First-principles data

With r2SCAN, we obtain for O interstitial (O_i) near the interface, o-HfO2(100) on a-SiO2 (0.5 Å into the amorphous SiO2 from interface 1, bonded to 1 Hf + 1 O at charge +1, bonded to 1 Hf + 1 Si at charge -2) (remark: one site in one model; a metastable level in HSE06; the same calculation in HSE06 missed its lab check) a (+1/0) charge transition level above the VBM of orthorhombic HfO2 of 1.26 eV, a (0/-1) charge transition level above the VBM of orthorhombic HfO2 of 1.46 eV and a (-1/-2) charge transition level above the VBM of orthorhombic HfO2 of 0.81 eV.
With r2SCAN, we obtain for interstitial H near the interface of orthorhombic HfO2(100) on amorphous Al2O3 (3.6 Å into the amorphous Al2O3 from interface 1, bonded to 1 O at charge +1, bonded to 2 Al at charge -1) (remark: one site in one model; includes a wider rearrangement of the stack; the same calculation in HSE06 missed its lab check) a (+1/-1) charge transition level above the VBM of orthorhombic HfO2 of 3.14 eV.